Calculated properties

| Formula | Space group | System | Method | Remark | Result |
|---|---|---|---|---|---|
| Mg2InN | R-3m, no. 166 | - | DFT (PBEsol) | doubtful | Drude plasma energy ħω_p along the c axis 2.197 eV; product of resistivity and electron mean free path along the c direction 47.63 10⁻¹⁶ Ω m² |
| Zr2N2Te | P6_3/mmc, no. 194 | at 10 GPa | DFT (PBEsol) | without LO-TO splitting | top zone-centre optical mode 601 1/cm |